DFT results

formula  space group  system  theory  remark  result
bare W(110)  -  C atom (bonded to H and 2 C, and to 2 W of the surface; C-C 1.49 to 1.50 Å, C-surface W 2.23 to 2.48 Å; one of 2 alike) of intact adsorbed RuCp2, coverage 0.88 per nm²  PBEsol ΔSCF on r²SCAN+rVV10 geometries  not checked against measurements; partly dissociated, with a bond stretched by over 18%  E_B(C 1s) + Φ(adsorbate-free surface) − E_B(C 1s, C bonded to H, 2 C and Ru in RuCp2 gas) -0.87 eV
uncovered (110) face of molybdenum  -  C atom (in C4H12N2Sn; bonded to 3 H and N; one of 4 alike) of reacted Sn(NMe2)4 (split into C4H12N2Sn (on Mo) and 2 × C2H6N (on Mo)), adsorbate coverage of 0.89 per nm²  RPBE ΔSCF on r²SCAN+rVV10 geometries  not checked against measurements; other products may be lower; the hole is probably overscreened in this small cell; a charge-transfer final state, so the main line may lie higher  C 1s binding energy shift with respect to C bound to 3 H and one N in gas-phase TDMASn after adding the work function of the adsorbate-free surface -0.32 eV
Ru(0001)-(1×1)-H with H in all fcc hollows  -  C atom (in C9H24NO3Si, which has no bond to the surface; bonded to 2 H and 2 C) of reacted (3-aminopropyl)triethoxysilane (turned into C9H24NO3Si (with H from the slab, with no bond to the surface)), adsorbate coverage of 0.63 per nm²  r²SCAN ΔSCF on r²SCAN+rVV10 geometries  not checked against measurements; other products may be lower; the hole is probably overscreened in this small cell  core-level C 1s binding-energy shift (relative to C bonded to 2 H and 2 C in gaseous APTES, after adding the adsorbate-free surface's work function) 0.94 eV; final-state (screening) part of the C 1s shift (relative to C bonded to 2 H and 2 C in gaseous APTES, after adding the adsorbate-free surface's work function) -1.29 eV
clean RuAl(110)  -  C atom (bonded to 2 O and C, and to Ru of the surface) of intact adsorbed CF3COOH, adsorbate coverage of 1.00 per nm²  PBEsol ΔSCF on r²SCAN+rVV10 geometries  not checked against measurements  C 1s CLS (reference: C bonded to 2 O and C in CF3COOH gas, adsorbate-free surface WF added) -4.39 eV
bare Rh(111)  -  C atom (in C2H5Zn; bonded to 3 H and C) of the adsorbed product of the step ZnEt2 → ZnEt* + Et*, coverage 1.01 per nm²  RPBE ΔSCF on r²SCAN+rVV10 geometries  not checked against measurements; the product may have lower forms  ΔBE (C 1s, adsorbate-free surface WF added) vs. C bonded to 3 H and C in DEZn gas -1.31 eV
sapphire (alumina)  -  V_O–C_O pair, charge 0, atom: C with 4 Al at 1.87 to 1.99 Å, part of the defect  PBEsol ΔSCF on r²SCAN geometries  such values missed their lab check; less sure, as charge may have moved towards the hole  C 1s core-level binding energy shift relative to substitutional C on the Al site in charge state +1 -11.17 eV
SiO2 on diamond(111)  -  C atom (bonded to 1 O at 1.42 Å and 3 C at 1.54 to 1.55 Å; 0.7 Å into the diamond from the interface) in a stack  PBEsol ΔSCF on HSE06 geometries  atoms' shifts narrowly missed their lab check; one small model of the interface  core-level C 1s binding-energy shift (relative to the mean line inside the diamond) 1.35 eV; initial-state part of the C 1s shift (relative to the mean line inside the diamond) 1.09 eV; final-state (screening) part of the C 1s shift (relative to the mean line inside the diamond) 0.26 eV
bare NiSi(010), in the setting Pnma, whose b is the shortest axis  -  C atom (bonded to N and 2 C) of intact adsorbed aniline, coverage 0.89 per nm²  r²SCAN ΔSCF on r²SCAN+rVV10 geometries  not checked against measurements; the thin slab distorts; the surface is metastable, as it has a lower form  core-level C 1s binding-energy shift (relative to C bonded to N and 2 C in gaseous aniline, after adding the adsorbate-free surface's work function) -0.96 eV; initial-state part of the C 1s shift (relative to C bonded to N and 2 C in gaseous aniline, after adding the adsorbate-free surface's work function) 2.60 eV; final-state (screening) part of the C 1s shift (relative to C bonded to N and 2 C in gaseous aniline, after adding the adsorbate-free surface's work function) -3.56 eV
clean GaN(10-10)  -  C atom (in C3H9Si; bonded to 3 H and Si; C-Si 1.91 Å) of the adsorbed product of the step SiMe3(NMe2) → SiMe3* + NMe2*, adsorbate coverage of 1.01 per nm²  HSE06 ΔSCF on r²SCAN+rVV10 geometries  not checked against measurements; the product may have lower forms  C 1s core-level shift (CLS) from the C site with 3 H and one Si as nearest neighbors in an isolated DMATMS molecule -0.36 eV
α-cristobalite SiO2(101) surface with 4.9 single silanol groups per nm²  -  C atom (in C4H11HfO3; bonded to 2 H, O and C; one of 2 alike) of the adsorbed product of the step O-Hf(OEt)3* + H2O → O-Hf(OH)(OEt)2* + EtOH (earlier: Hf(OEt)4 monomer binds at O-H and loses OEt as EtOH), adsorbate coverage of 0.61 per nm²  PBEsol ΔSCF on r²SCAN+rVV10 geometries  not checked against measurements; the product may have lower forms  core-level C 1s binding-energy shift (relative to C bonded to 2 H, O and C in gaseous Hf(OEt)4) -0.08 eV
4H-silicon carbide  P6_3mc  F_i center, 4H polytype, charge +1, atom: C with 1 F at 1.50 Å and 3 Si at 1.86 to 1.88 Å, 1.5 Å from the defect  HSE06 ΔSCF on r²SCAN geometries  such values missed their lab check  C 1s core-level shift relative to the same site in the perfect crystal 2.71 eV; C 1s BE shift referenced to the mean over C sites in the pristine host 2.73 eV
hydroxylated monoclinic HfO2(001), with 7.6 bridging OH per nm²  -  C atom (in C5H7O2; bonded to 3 H and C; one of 2 alike) of reacted acetylacetone (enol) (split into C5H7O2 (on Hf) and H (on O)), coverage 0.95 per nm²  HSE06 ΔSCF on r²SCAN+rVV10 geometries  not checked against measurements; other products may be lower  C 1s core-level shift with respect to C bound to 3 H and one C in gas-phase acetylacetone, 1.50 Å from its non-hydrogen neighbour -1.01 eV
clean TiN(100)  -  C atom (bonded to 3 H and C; one of 4 alike) of intact adsorbed SiH3(NiPr2), adsorbate coverage of 0.86 per nm²  r²SCAN ΔSCF on r²SCAN+rVV10 geometries  not checked against measurements; the hole is probably overscreened in this small cell; a charge-transfer final state, so the main line may lie higher  C 1s CLS (reference: C bonded to 3 H and C in SiH3(NiPr2) gas, adsorbate-free surface WF added) -1.35 eV; final-state term of the C 1s CLS (ref. C bound to 3 H and C in SiH3(NiPr2) gas, adsorbate-free surface WF added) -1.33 eV
clean Si(100)-p(2×2) with buckled dimers  -  C atom (in C9H17HfN2; bonded to H, 2 C and Hf; one of 5 alike) of the adsorbed product of the step HfCp(NMe2)3 → Hf(C5H5)(NMe2)2* + NMe2*, adsorbate coverage of 0.85 per nm²  PBEsol ΔSCF on r²SCAN+rVV10 geometries  not checked against measurements; the product may have lower forms  C 1s CLS (zero at C attached to H, 2 C and Hf in gas-phase Hf(C5H5)(NMe2)3) 0.11 eV
(0001) face of beta-Si3N4 bearing 6.0 NH2 and 6.0 NH species per square nanometre  -  C atom (in C10H14IrO4; bonded to O and 2 C; one of 4 alike) of the adsorbed product of the step N-H* + Ir(acac)3 → N-Ir(acac)2* + Hacac, adsorbate coverage of 0.67 per nm²  PBEsol ΔSCF on r²SCAN+rVV10 geometries  not checked against measurements; the product may have lower forms; less sure, as electrons probably drifted into a level that the hole pulls down  core-level C 1s binding-energy shift (relative to C bonded to O and 2 C in gaseous Ir(acac)3) -0.94 eV
SiO2 on 4H-SiC(0001) and (000-1) (model 4)  -  C atom (bonded to 3 Si at 1.79 to 1.80 Å; 2.0 Å from the defect's centre; 3.1 Å into the 4H-SiC from the interface at the C face (000-1) of 4H-SiC) at a Si vacancy (charge -2; spin moment 2 μB; 3.9 Å into the 4H-SiC from the interface at the C face (000-1) of 4H-SiC) in a stack  PBEsol ΔSCF on HSE06 geometries  atoms' shifts narrowly missed their lab check; one small model of the interface; the mean of any spin-split line  C 1s binding energy shift with respect to the same atom without the defect -2.43 eV
amorphous InGaZnO4 with 6.9 OH groups/nm²  -  C atom (in C3H8AlO2; bonded to H, O and 2 C) of the adsorbed product of the step O-AlMe(OiPr)* + H2O → O-Al(OH)(OiPr)* + CH4 (earlier: AlMe2(OiPr) monomer binds at O-H and loses Me as CH4), adsorbate coverage of 0.86 per nm²  r²SCAN ΔSCF on r²SCAN+rVV10 geometries  not checked against measurements; one small patch, and a learned potential made the glass; the surface is metastable, as it has a lower form; the product may have lower forms  chemical shift of the C 1s binding energy against C with H, O and 2 C neighbours in a free dimethylaluminium isopropoxide (DMAI) molecule -0.43 eV; initial-state part of the C 1s shift (relative to C bonded to H, O and 2 C in gaseous AlMe2(OiPr)) 0.51 eV; final-state (screening) part of the C 1s shift (relative to C bonded to H, O and 2 C in gaseous AlMe2(OiPr)) -0.94 eV
pristine CoSi2(111) terminated by a complete Si–Co–Si triple layer  -  C atom (bonded to 4 Si of the surface) of reacted CF (split into C (on Si) and F (on Si)), adsorbate coverage of 0.91 per nm²  r²SCAN ΔSCF on r²SCAN+rVV10 geometries  not checked against measurements; other products may be lower  C 1s binding energy shift relative to C bonded to 4 H in gas-phase CH4, with the work function of the adsorbate-free surface added -2.98 eV; initial-state (IS) shift of the C 1s core-electron binding energy from that of C attached to 4 H in gaseous CH4, corrected by adding the adsorbate-free surface's work function 2.06 eV; C 1s binding-energy shift due to final-state effects, relative to carbon bonded to 4 hydrogen atoms in gaseous CH4, after adding the work function of the surface without adsorbates -5.04 eV
(0001) face of wurtzite-structure ZnO after hydroxylation, carrying 5.6 OH bridges per nm²  -  C atom (in C2H6In; bonded to 3 H and In; one of 2 alike) of the adsorbed product of the step O-H* + InMe3 → O-InMe2* + CH4, adsorbate coverage of 0.92 per nm²  HSE06 ΔSCF on r²SCAN+rVV10 geometries  not checked against measurements; the slab has an unscreened polarization field; the product may have lower forms  shift in carbon 1s binding energy from that of carbon bonded to 3 H and In in trimethylindium vapour -2.22 eV
bare Ir(111)  -  C atom (bonded to O and S, and to Ir of the surface) of intact adsorbed COS, coverage 0.98 per nm²  r²SCAN ΔSCF on r²SCAN+rVV10 geometries  not checked against measurements; at best metastable, as a reacted form is lower  C 1s BE shift (adsorbate-free surface WF added, ref. C bound to O and S in COS gas) -3.41 eV; initial-state part of the C 1s shift (relative to C bonded to O and S in gaseous COS, after adding the adsorbate-free surface's work function) 0.65 eV; final-state (screening) part of the C 1s shift (relative to C bonded to O and S in gaseous COS, after adding the adsorbate-free surface's work function) -4.06 eV
C (carbon)  Fd-3m  Hf_C center, charge 0, atom: C with 3 C at 1.47 to 1.54 Å and 1 Hf at 1.89 Å, 1.9 Å from the defect  PBEsol ΔSCF on r²SCAN geometries  such values missed their lab check  E_B(C 1s) − E_B(C 1s, perfect crystal) -2.11 eV
bare C54-phase TiSi2(001)  -  C atom (bonded to 3 H and N; one of 4 alike) of intact adsorbed SiMe2(NMe2)2, adsorbate coverage of 0.64 per nm²  PBEsol ΔSCF on r²SCAN+rVV10 geometries  not checked against measurements; the thin slab distorts; the surface is metastable, as it has a lower form  E_B(C 1s) + Φ(adsorbate-free surface) − E_B(C 1s, C bonded to 3 H and N in SiMe2(NMe2)2 gas) -0.97 eV
uncovered (0001) face of cobalt  -  C atom (in C6H5S; bonded to H and 2 C, and to Co of the surface; C-C 1.43 to 1.44 Å, C-surface Co 2.04 Å; one of 2 alike) of reacted PhSH (split into C6H5S (on Co) and H (on Co)), adsorbate coverage of 1.19 per nm²  PBEsol ΔSCF on r²SCAN+rVV10 geometries  not checked against measurements; other products may be lower  core-level C 1s binding-energy shift (relative to C bonded to H and 2 C in gaseous PhSH, 1.39 and 1.39 Å from its heavy neighbours, after adding the adsorbate-free surface's work function) -0.94 eV
monoclinic ZrO2  P21/c  C on O's site next to Ge on Zr's site, charge +2, on the O site with 3 Zr at 2.05 to 2.16 Å, atom: C with 2 O at 1.28 to 1.29 Å and 1 Ge at 1.94 Å, part of the defect  r²SCAN ΔSCF  such values missed their lab check; less sure, as charge may have moved towards the hole  C 1s core-level binding energy shift relative to interstitial C in charge state +4 -3.36 eV; final-state relaxation contribution to the C 1s BE shift (reference: C interstitial at charge +4) -0.65 eV